Simulation summary

| Compound | System | Theory | Remark | in vacuo electronic energy contribution to the free energy of activation at 25 °C [kJ mol⁻¹] | Continuum solvation contribution to ΔG‡ at 25 °C [kJ mol⁻¹] | Zero-point correction to the Gibbs free energy barrier at 25 °C [kJ mol⁻¹] | Thermal enthalpy contribution to ΔG‡ at 25 °C [kJ mol⁻¹] | −TΔS‡ at 25 °C [kJ mol⁻¹] |
|---|---|---|---|---|---|---|---|---|
| aqueous cleavage of the Si-O bond of Si(OSi(OH)3)(OH)2-OSi(OH)3 (a cluster model of SiO2) by acid hydrolysis with H3O⁺ | associative pathway, 3 additional explicit waters, etchant concentration 1 mol/L | ωB97M-V/SMD//B3LYP-D4 | this method missed its lab check; probably too high, as the hydronium must stay beside the bond | -50.3 | 67.4 | 4.3 | -5.3 | 66.8 |
| the aqueous cleavage of the Si-C bond of Si(OH)3-C(SiH3)3 (a cluster model of SiC or SiCO) by OH⁻ | 3 further explicit waters, etchant at 1 mol/L, associative path | ωB97M-V/SMD//B3LYP-D4 | this method missed its lab check | 42.1 | 20.9 | 0.1 | -0.6 | 0.9 |
| B-O bond-breaking reaction in wet etching of borosilicate glass (modeled as a B(OH)$_{2}$-OSi(OH)$_{3}$ cluster) by aqueous NH$_{2}$O⁻ | associative pathway, 3 additional explicit waters, etchant concentration 1 mol/L | ωB97M-V/SMD//B3LYP-D4 | this method missed its lab check | 54.5 | -7.0 | -3.3 | 0.2 | 0.7 |
| aqueous cleavage of the Hf-O bond of Hf(OH)3-OZr(OH)3 (a cluster model of doped or mixed HfO2) by OH⁻ | extra explicit H2O: 3, etchant: 1 mol/L, reaction type: hydrolysis | ωB97M-V/SMD//B3LYP-D4 | this method missed its lab check; the metal has fewer neighbors than in many solids, so may react far more easily than its film; the metal may hold too few waters; ωB97M-V's barriers on metals are below measured ones; forms with a further bridge, which can be much lower, were left out | 39.8 | 12.4 | -0.9 | -2.5 | 4.3 |
| HF$_{2}$⁻-induced splitting of Sn(OH)$_{3}$-OSn(OH)$_{3}$ (SnO$_{2}$ model cluster) at its Sn–O bond under aqueous conditions | no further explicit waters, etchant at 1 mol/L, a path on which the metal first binds the new group | ωB97M-V/SMD//B3LYP-D4 | this method missed its lab check; the metal has fewer neighbors than in many solids, so may react far more easily than its film; the metal may hold too few waters; with so few waters the separated reactants lie too high, so the etchant seems too reactive; ωB97M-V's barriers on metals are below measured ones; forms with a further bridge, which can be much lower, were left out | 73.5 | 33.1 | 1.0 | -4.9 | 7.6 |
| Si–O bond cleavage in Si(OH)$_{3}$-OSiH$_{3}$ (SiO$_{2}$ cluster model) by HO$_{2}$⁻ in aqueous solution with the anion's O–O bond left intact | associative pathway, 3 additional explicit waters, etchant concentration 1 mol/L | ωB97M-V/SMD//B3LYP-D4 | this method missed its lab check | 44.4 | 14.4 | 0.7 | -4.4 | 10.9 |
| the aqueous cleavage of the Si-O bond of Si(NHSiH3)2(OH)-OSiH3 (a cluster model of silicon oxynitride) by F⁻ | 3 further explicit waters, etchant at 1 mol/L, associative path | ωB97M-V/SMD//B3LYP-D4 | this method missed its lab check | -102.1 | 95.6 | 12.1 | -5.4 | 68.4 |
| the aqueous cleavage of the Ge-Ge bond of Ge(GeH3)(OH)2-GeH3 (a cluster model of germanium) by H2F3⁻ | 3 further explicit waters, etchant at 1 mol/L, associative path | ωB97M-V/SMD//B3LYP-D4 | this method missed its lab check; ωB97M-V's barriers for Ge and SiGe are far above those from measured etch rates | -11.7 | 82.6 | -8.3 | -0.6 | 56.9 |
| Si-Si bond oxidation by Cl$_{2}$ in water (silicon cluster model Si(OH)$_{3}$-SiH$_{3}$) | 3 extra explicit waters, c(etchant) = 1 mol/L, oxidation in one step | ωB97M-V/SMD//B3LYP-D4 | this method missed its lab check | 13.5 | 6.6 | 8.5 | -2.2 | 58.1 |
| Si–Br bond scission via acid hydrolysis with H$_{3}$O⁺(aq) in the post-halogen-etch silicon model cluster SiH$_{2}$(SiH$_{3}$)–Br | associative pathway, 3 additional explicit waters, etchant concentration 1 mol/L | ωB97M-V/SMD//B3LYP-D4 | this method missed its lab check; rough, as its top isn't a saddle; probably too high, as the hydronium must stay beside the bond | 70.3 | -74.3 | 7.1 | -0.2 | 51.4 |
| the aqueous cleavage of the Si-O bond of Si(OSiH3)(OH)F-OSiH3 (a cluster model of SiO2) by H3PO4 | 3 further explicit waters, etchant at 1 mol/L, associative path | ωB97M-V/SMD//B3LYP-D4 | this method missed its lab check | -100.3 | 78.7 | 11.2 | -4.6 | 68.9 |
| hydrolytic Si–N scission by the acid H$_{3}$O⁺(aq) in a Si(NH$_{2}$)(OH)$_{2}$-NHSiH$_{3}$ cluster representing silicon nitride | associative pathway, 3 additional explicit waters, etchant concentration 1 mol/L | ωB97M-V/SMD//B3LYP-D4 | this method missed its lab check; ωB97M-V's Si-N barriers are far below those from measured etch rates | 28.7 | -18.1 | 0.1 | -6.2 | 14.6 |
| aqueous reaction Si(NHSiH$_{3}$)(NH$_{2}$)$_{2}$-NH$_{2}$ + OH⁻ (Si–N scission, SiN_x cluster model) | associative pathway, 3 additional explicit waters, etchant concentration 1 mol/L | ωB97M-V/SMD//B3LYP-D4 | this method missed its lab check; ωB97M-V's Si-N barriers are far below those from measured etch rates | -51.1 | 44.2 | 11.7 | -2.6 | 58.9 |
| splitting of Si(CH$_{3}$)$_{2}$(OH)–OSi(OH)$_{3}$ (a cluster mimicking low-k organosilica) at the Si–O bond by OH⁻ under aqueous conditions | associative pathway, 3 additional explicit waters, etchant concentration 1 mol/L | ωB97M-V/SMD//B3LYP-D4 | this method missed its lab check | 73.4 | -6.1 | 2.5 | -4.2 | 11.5 |
| aqueous-phase oxidation by the HO$_{2}$⁻ anion of the Si–H bond in SiGe modeled as a Si(GeH$_{3}$)F$_{2}$–H cluster | with 3 extra water molecules treated explicitly, 1 mol L⁻¹ etchant, oxidation via a multistep mechanism | ωB97M-V/SMD//B3LYP-D4 | this method missed its lab check; probably too high, as this functional overestimates saddles with a long O-O bond | 81.5 | 1.3 | -8.4 | -0.4 | 1.8 |
| aqueous cleavage of the Ti-N bond of Ti(OH)3-NHTi(OH)3 (a cluster model of the oxidised surface of a nitride of Ti) by water (helped by NH3) | extra explicit H2O: 3, etchant: 1 mol/L, reaction type: hydrolysis | ωB97M-V/SMD//B3LYP-D4 | this method missed its lab check; the metal has fewer neighbors than in many solids, so may react far more easily than its film; the metal may hold too few waters; ωB97M-V's barriers on metals are below measured ones; forms with a further bridge, which can be much lower, were left out | 70.7 | -30.9 | -11.8 | 1.3 | -0.9 |